Calculated properties

Lu2O2Te in P-3m1 (-0.5% biaxial strain in the (10-10) plane) was studied in PET-OMat-S (machine-learned potential), where its cell volume per atom equals 17.7 Å^3/atom. ordered Cd0.25Zn0.75O in No. 115 was studied in PBEsol (remark: without LO-TO splitting), where its highest phonon wavenumber at q = 0 (without LO–TO splitting) equals 521 cm⁻¹. Within PBEsol, Mg2Cd5S7 in No. 160 (remark: without LO-TO splitting) is found to have a highest phonon wavenumber at q = 0 (without LO–TO splitting) of 382 cm⁻¹. Within GFN1-xTB (tight binding), Ga5AlP2As4 in No. 146 is found to have a cell volume per atom of 23.1 Å^3/atom. ordered MgMnSi0.75Ge0.25 in No. 107 (uniaxially strained by +1% along [110]) was studied in r2SCAN+rVV10 (remark: not the ground state; doubtful: the cells may be in different spin or electronic states, so their differences needn't come from the stated change), where its net magnetic moment μ equals 0.87 μB/atom. Si4Ge3C in No. 215 was studied in HSE06, where its cell volume per atom equals 18.0 Å^3/atom. Within SevenNet-l3i5 (machine-learned potential), Zr6CuGa in No. 200 (remark: without LO-TO splitting) is found to have a highest phonon wavenumber at q = 0 (without LO–TO splitting) of 203 cm⁻¹. Within r2SCAN+rVV10, Ta2Ni3Ir in No. 166 (same cell size and shape as Ta2CoNi3) is found to have a DOS near EF (about ±0.2 eV) of 0.982 states/eV per atom. Within HSE06, In3Al2N2P3 in No. 160 (uniaxially strained by -1.2% along [1-100]) is found to have a cell volume per atom of 19.1 Å^3/atom. LaSc2Mg3 in No. 123 was studied in LDA, where its DOS near EF (about ±0.2 eV) equals 0.957 states/eV per atom. Within M11, Na4SrAs2 in No. 166 is found to have a calculated energy gap of 4.94 eV. Co4CuAgAl2 in No. 65 (under biaxial strain of +4.5% in the (001) plane, other dimensions fixed) was studied in r2SCAN, where its lowest ω_opt(Γ) (< 0 if imaginary) equals 78.28 cm⁻¹. CaY2SnN in No. 123 was studied in r2SCAN, where its electrical resistivity at 300 K equals 37.2 micro-ohm cm. TiMo5 in No. 65 was studied in r2SCAN+SOC, where its DOS near EF (about ±0.2 eV) equals 0.539 states/eV per atom. CaRhGeSi2 in No. 107 (same cell size and shape as SrRhGeSi2) was studied in HSEsol, where its calculated energy gap equals 0.00 eV. Within r2SCAN, Cs2AuH in No. 166 is found to have a formation energy from the elements of -0.28 eV/atom. CdHgZn5Te7 in No. 160 was studied in HSE06, where its calculated energy gap equals 1.31 eV. FeIr5 in No. 65 (uniaxially strained by +1.2% along [100]) was studied in PBEsol, where its net magnetic moment μ equals 0.00 μB/atom. MgCdHgS3 in P-4m2 was studied in PET-OMAD-S (machine-learned potential), where its cell volume per atom equals 24.1 Å^3/atom. Within SOGGA11, TiPO4 in No. 63 is found to have a calculated energy gap of 0.00 eV. Within HSE06, NaCaCdAs in No. 216 (remark: doubtful: the k-points may have missed a band edge, or a crossing of bands) is found to have a calculated energy gap of 0.21 eV. Na4KH5 in R-3m was studied in HSE06, where its calculated minimum vertical band gap equals 4.665 eV. Within PBEsol, RbLuTe2 in R-3m (on the lattice of CsLuTe2) is found to have a calculated minimum vertical band gap of 1.674 eV. ordered In0.625Al0.375P in No. 8 (same cell size and shape as In5Al3As8) was studied in HSE06, where its calculated energy gap equals 1.49 eV. Within r2SCAN+rVV10, ZnSn4SeTe4 in No. 107 is found to have a formation energy from the elements of -0.27 eV/atom. Ti3InB in No. 221 was studied in LDA, where its cell volume per atom equals 15.3 Å^3/atom. Mg4Se3O5 in No. 146 was studied in HSE06+BSE, where its binding energy Eb of the lowest-energy direct exciton equals 0.639 eV and its photon energy of the first optically allowed exciton resonance equals 2.339 eV. LiIn2AsS2 in No. 119 was studied in PBEsol, where its mh* (harmonic average over directions) equals 0.255 m_0, its modulus of rigidity (Hill average) equals 19.59 GPa, its Young's modulus E in the Hill approximation equals 51.05 GPa, its elastic stiffness c11 equals 88.53 GPa and its elastic stiffness c12 equals 22.32 GPa. Within PBEsol, BeAgAuGeO4 in No. 82 is found to have a cell volume per atom of 11.8 Å^3/atom. ordered Mg0.4Cd0.6Te in No. 119 was studied in PBEsol, where its cell volume per atom equals 33.9 Å^3/atom. Within HSE06, RhCu2In in No. 123 (uniaxially strained by -1.2% along [001]) is found to have a calculated energy gap of 0.00 eV. Within PBEsol, CoSi in No. 71 (under +2.25% shear between [010] and [001]) is found to have a DOS near EF (about ±0.2 eV) of 0.567 states/eV per atom, a Fermi velocity averaged over the Fermi surface of 2.870 10⁵ m/s, an energy relative to the unstrained structure of 2.537 meV per atom and a shear stress component of 3.167 GPa.